DFT results

ωB97M-V//ωB97X-D3(BJ) predicts that the gas-phase silylation reaction SiCl(CH₃)₃ + Si₂H₆ → CH₃Si(CH₃)₂SiH₃ + SiH₃Cl has an Eckart κ(T) for the highest transition state at T = 100 °C of 1.1, an Eckart κ(T) for the highest transition state at T = 200 °C of 1, an Eckart κ(T) for the highest transition state at T = 300 °C of 1 and an Eckart κ(T) for the highest transition state at T = 400 °C of 1.
ωB97M-V//ωB97X-D3(BJ) gives the gas-phase silylation TiBr4 + Si2Cl6 → Ti(SiCl3)Br3 + SiBrCl3 an Eckart κ(T) for the highest transition state at T = 100 °C of 1, an Eckart κ(T) for the highest transition state at T = 200 °C of 1, an Eckart κ(T) for the highest transition state at T = 300 °C of 1 and an Eckart κ(T) for the highest transition state at T = 400 °C of 1.